hexagonal delafossite CuYO2, Zr_{Y} by r²SCAN with HSE06 band edges → zero-phonon energy for hole capture at a centre of charge -1 2.60 eV, reorganization energy for hole capture by the q = -1 defect 0.73 eV, average phonon energy for hole capture in charge state -1 55 meV, lower bound on the HR factor for hole capture at charge -1 13.4, classical barrier height Eb for nonradiative h⁺ capture at q = -1 1.20 eV, emission maximum assuming radiative hole capture by a center of charge -1 1.87 eV